We ran PBE+D3(BJ) on Al₄TeSe₂S in P3m1, #156 ((0001) in-plane biaxial strain of -1.5%) and found that its mean atomic volume is 24.5 Å^3/atom.
We ran HSE06@PBE on Ga3AlPAs3 in Amm2 (+1.6% uniaxial strain along [010]) and found that its calculated direct gap E_g,dir is 1.341 eV.
We ran LDA on 2H-SnS2 in P-3m1 (-0.8% biaxial strain in the (0001) plane) and found that its harmonic average of the effective mass of holes over crystal directions is 0.875 m_0, its strain energy is 1.334 meV atom⁻¹ and its mean in-plane stress (negative in compression) is -1.216 GPa.
We ran PBEsol on HgMg₅ in P2/m, #10 (in the unit cell of Mg₅Zn) and found that its mean density of states in a window of roughly ±0.4 eV centred on E_F is 0.331 states/eV per atom.